tetragonal LaPdCuGe2 [P4/nmm, tetragonal]
functional: r2SCAN meta-GGA
formation energy: -0.7 eV per atom

tetragonal NiZnSi [P4/nmm, tetragonal]
functional: r2SCAN meta-GGA
wavelength (dip in reflectance): 410 nm
reflectance (dip in reflectance): 35 %

rhombohedral BaPdAuIn [R3m, rhombohedral]
functional: r2SCAN meta-GGA
resistivity times mean free path along worst axis: 43.1 ×10⁻¹⁶ Ω m²

rhombohedral K3VBr6 [R-3c, rhombohedral]
functional: r2SCAN+U+rVV10
electron density of states mass: 16 m_e
effective density of conduction states at 300 K: 1.7e+21 per cm³
distance to the next conduction band of its spin: 1.21 eV
hole mass: 35 m_e
hole density of states mass: 22 m_e
effective density of valence states at 300 K: 2.6e+21 per cm³

tetragonal CrRh2O6 [P4_2/mnm, tetragonal]
functional: r2SCAN meta-GGA
permittivity at 633 nm (ε1): 5.6
permittivity at 633 nm (ε2): 3.3

W4MoO12 [P1]
functional: r2SCAN+U
hole mass (at 2° from [110]): 1.0 m_e
hole mass (at 26° from [1−10]): 11 m_e
hole mass (at 10° from [1−1−1]): 31 m_e

rhombohedral KLiBe2Cl6 [R-3, rhombohedral]
functional: r2SCAN+rVV10 shifted to the HSE06 gap
refractive index at 589 nm (across c): 1.64
refractive index at 589 nm (along c): 1.58

Ca2Mn2O5 [Ima2]
functional: r2SCAN+U
states at the Fermi level per eV per atom of its element (Ca 3d): 0.018
states at the Fermi level per eV per atom of its element (Mn 3d): 0.48
states at the Fermi level per eV per atom of its element (O 2p): 0.19